Formula, System, Functional, Remark, "Adsorption energy for molecular (undissociated) adsorption, negative if favourable [eV]"
bare Cu(111), "HfCl4 adsorbed on a full inhibitor layer of CF3COOH (bound by CF3COOH → C2O2F3* + ½ H2; 6.1 per nm²), 1.48 nm² cell", r2SCAN+rVV10, not checked against measurements, -0.39
bare Mo(110) slab, "MoO2Cl2 adsorbed on a full inhibitor layer of pyrrole (bound by pyrrole → C4H4N* + ½ H2; 4.6 per nm²), less one molecule per cell,, 1.54 nm² cell", r2SCAN+rVV10, "not checked against measurements; the inhibitors move aside, over an unknown barrier", -4.52
α-cristobalite SiO2(101) with 4.9 OCH3 per nm², "butanethiol adsorbed, 1.63 nm² cell", rev-vdW-DF2//r2SCAN+rVV10, not checked against measurements, -0.41
amorphous Si3N4 with 4.3 NH2 and 4.3 NH per nm², "MoO2Cl2 adsorbed on a full inhibitor layer of hexafluoroacetylacetone (enol) (bound by Hhfac + NH2* → C5HO2F6* + NH3; 1.7 per nm²), less one molecule per cell,, 1.16 nm² cell", HSE06-D3(BJ)//r2SCAN+rVV10, not checked against measurements; one patch of a glass that a learned potential made; the slab has a lower form, -1.37
a-HfO2 with a surface OH coverage of 6.7 per nm², "AsH3 adsorbed, 1.19 nm² cell", ωB97M-V//r2SCAN+rVV10, not checked against measurements; one patch of a glass that a learned potential made, -0.59
"AlN(0001) with every outermost Al atom capped, 75% by NH2 and 25% by NH3", "bis(2,4-dimethylpentadienyl)ruthenium adsorbed, 1.00 nm² cell", rev-vdW-DF2//r2SCAN+rVV10, not checked against measurements; the polar slab has an unscreened field, -0.61
bare Ru(0001), "MoO2Cl2 adsorbed on a full inhibitor layer of 3-hexyne (bound by hexyne → C6H9* + ½ H2; 3.2 per nm²), less one molecule per cell,, 1.57 nm² cell", optB88-vdW//r2SCAN+rVV10, not checked against measurements, -0.63
bare W(110) slab, "SiH2I2 adsorbed on a full inhibitor layer of aniline (bound by aniline → C6H6N* + ½ H2; 2.0 per nm²), 1.48 nm² cell", r2SCAN+rVV10, not checked against measurements, -3.26
OH-terminated a-WO3 (4.1 OH/nm²) as a model for tungsten native oxide, "ethanol adsorbed, 1.46 nm² cell", optB88-vdW//r2SCAN+rVV10, not checked against measurements; one patch of a glass that a learned potential made, -1.01
bare TiN(100), "bis(cyclopentadienyl)ruthenium adsorbed on a full inhibitor layer of trimethoxy(propyl)silane (bound by Si(nPr)(OMe)3 → SiC5H13O2* + CH3O*; 1.7 per nm²), 1.78 nm² cell", rev-vdW-DF2//r2SCAN+rVV10, not checked against measurements, -0.37
a-TiO2 with a surface OH coverage of 4.1 per nm², "tetrakis(dimethylamido)hafnium adsorbed on a full inhibitor layer of (dimethylamino)trimethylsilane (bound by SiMe3(NMe2) + H* → SiC3H9* + C2H7N; 3.4 per nm²), less one molecule per cell,, 1.46 nm² cell", r2SCAN+rVV10, not checked against measurements; one patch of a glass that a learned potential made, -0.96
a-Al2O3 with a surface OH coverage of 7.2 per nm², "MoCl5 adsorbed on a full inhibitor layer of CF3C2H4SH (bound by CF3C2H4SH + OH* → C3H4SF3* + H2O; 2.7 per nm²), 1.11 nm² cell", HSE06-D3(BJ)//r2SCAN+rVV10, not checked against measurements; one patch of a glass that a learned potential made; the slab has a lower form, -1.95
a-Ta2O5 with a surface OH coverage of 4.7 per nm², "tetrakis(dimethylamido)hafnium adsorbed on a full inhibitor layer of trimethoxy(propyl)silane (bound by Si(nPr)(OMe)3 + H* → SiC5H13O2* + CH4O; 1.6 per nm²), 1.27 nm² cell", HSE06-D3(BJ)//r2SCAN+rVV10, not checked against measurements; one patch of a glass that a learned potential made; the slab has a lower form, -0.99
Cu2O(100) slab with 5.6 bridge-bonded OH per nm² (native Cu oxide model), "tetrakis(tert-butoxo)hafnium adsorbed, 1.43 nm² cell", r2SCAN+rVV10, not checked against measurements; crowded by its periodic images; includes a rearrangement of the surface, -1.46
"bare Si0.5Ge0.5(100), with buckled dimers (p(2×2))", "(tert-butyl)phosphine adsorbed, 1.22 nm² cell", HSE06-D3(BJ)//r2SCAN+rVV10, not checked against measurements; one random arrangement of the alloy, -1.97
Si(100)-(2×1) with H-Si-Si-H surface dimers (one H per dimer atom), "(2,4-dimethylpentadienyl)(ethylcyclopentadienyl)ruthenium adsorbed, 1.18 nm² cell", HSE06-D3(BJ)//r2SCAN+rVV10, not checked against measurements; crowded by its periodic images, -0.79